N on O's site in amorphous InGaZnO4 (at an O site originally bonded to Ga at 1.89 Å, Zn at 2.07 Å, In at 2.13 Å, Zn at 2.15 Å) was studied in HISS (remark: a learned potential made the glass; not checked against measurements, and a related check on crystals missed; a single hole may be bound too weakly; one site in one model), where its transition level below conduction band (+1/0) equals 1.13 eV, its transition level below conduction band (0/-1) equals 0.93 eV, its transition level above valence band (+1/0) equals 2.30 eV and its transition level above valence band (0/-1) equals 2.50 eV.
Within transition-state theory on HSE06-D3(BJ)//r²SCAN+rVV10, the reaction O-H* + Ru(EtCp)2 → O-Ru(EtCp)* + EtCpH (Ru(EtCp)2 = bis(ethylcyclopentadienyl)ruthenium) at a full inhibitor layer of 1,2,4-triazole (bound by triazole + OH* → C2H2N3* + H2O; 3.4 per nm²), less one molecule per cell, on non-crystalline SiO2 with 4.1 surface OH groups per square nanometer (1.45 nm² supercell, gas pressure 10 Pa) (remark: not checked against measurements; one patch of a glass that a learned potential made; the slab has a lower form; with estimated vibrations) is found to have a log10 of the net rate per site in s⁻¹, ignoring competing reactions (150 °C) of -21.9, a log10 of the net rate per site in s⁻¹, ignoring competing reactions (250 °C) of -18.3 and a log10 of the net rate per site in s⁻¹, ignoring competing reactions (350 °C) of -15.9.
Within rev-vdW-DF2//r²SCAN+rVV10, the reaction O-H* + HfCl4 → O-HfCl3* + HCl on non-crystalline HfO2 with 6.7 surface OH groups per square nanometer (1.19 nm² periodic slab model) (remark: not checked against measurements; one patch of a glass that a learned potential made) is found to have a reaction energy (from the separated reactants to the adsorbed products) of -1.40 eV, a reaction energy (from the separated reactants to the separated products) of -1.20 eV and a desorption energy of the gaseous product of 0.20 eV.
CFCOH adsorbed on Ru(0001) was studied in detailed balance with unit sticking on rev-vdW-DF2 (remark: this method missed its lab check on binding energies), where its log10 of the desorption rate constant in s⁻¹ (200 °C) equals -28.3, its log10 of the desorption rate constant in s⁻¹ (300 °C) equals -20.2 and its log10 of the desorption rate constant in s⁻¹ (400 °C) equals -14.6.